Simulation summary

At the optB88-vdW//rev-vdW-DF2 level, Si(CH3)3(OH)/Mo(110) (remark: the same calculation in rev-vdW-DF2 missed its lab check on binding energies) shows a ΔG_ads (harmonic approximation, 200 °C, 10 Pa) of 0.16 eV, a ΔG_ads (harmonic approximation, 300 °C, 10 Pa) of 0.41 eV and a ΔG_ads (harmonic approximation, 400 °C, 10 Pa) of 0.66 eV.